Compound  Symmetry  System  Method  Result
tetragonal Co4 Fe4 Mn1 Ni1  P4mm, No. 99  -  GGA-PBEsol  largest local spin magnetic moment μ_spin 2.296 μ_B
tetragonal Al1 As1 Hf2 Ni2  I-42d, No. 122  -  HSE  V/N 16.7 Å³/atom
rhombohedral Ag1 I1 Mg2 O6  R3, No. 146  -  GGA-PBEsol  median energy of optical transitions 7.636 eV
Ga2Al2N3P  R3m  +1% biaxial strain in the (0001) plane  r²SCAN  density of electronic states g(E) within roughly 0.2 eV on either side of the Fermi level 0.062 states/eV per atom; strain energy 2.300 meV/atom; mean in-plane normal stress in the tension-positive convention 2.965 GPa